r²SCAN run on Ta₂WN (space group C2/m) finished: formation energy = -0.4 eV/atom
r²SCANh run on CsK₃Ge₉ (space group I4mm) finished: formation energy = -0.1 eV/atom
r²SCAN run on Sn2GeN4 (space group Fd-3m) finished: formation energy = 0.1 eV/atom
r²SCAN+rVV10 run on InGaTeO₆ (space group P321) finished: formation energy = -1.6 eV/atom
r²SCAN run on ScZrTaOs₃ (space group P4mm) finished: formation energy = -0.6 eV/atom
GGA-PBEsol run on Hf2TiHg3B4 (space group P-3m1) finished: formation energy = -0.7 eV/atom
r²SCAN run on Zr₃BeB₅ (space group Amm2) finished: formation energy = -0.9 eV/atom
r²SCAN run on Hf₄Zr₂O₁₁ (space group P1̄) finished: formation energy = -3.6 eV/atom
r²SCAN run on In3SnO6 (space group R-3) finished: formation energy = -1.7 eV/atom
r²SCAN run on FeCoB (space group I4₁/amd) finished: formation energy = -0.1 eV/atom
r²SCAN run on YBiHf₂O₈ (space group P2) finished: formation energy = -3.0 eV/atom
r²SCAN run on Ta₄NiP (space group Pmc2₁) finished: formation energy = -0.5 eV/atom